Within r2SCAN, the Ti$_{Cu}$ (q = 0) defect in Ti$_2$MnIr$_2$CuGa$_2$ (space group P$\bar{4}$m2, #115) (32-site supercell) is found to have a density of states within about 0.4 eV of the Fermi level of 0.491 states/eV per atom, a spin polarisation near the Fermi level of 8.24 %, a net spin moment of the cell of 16.45 μB and a largest spin moment on one atom of 3.618 μB.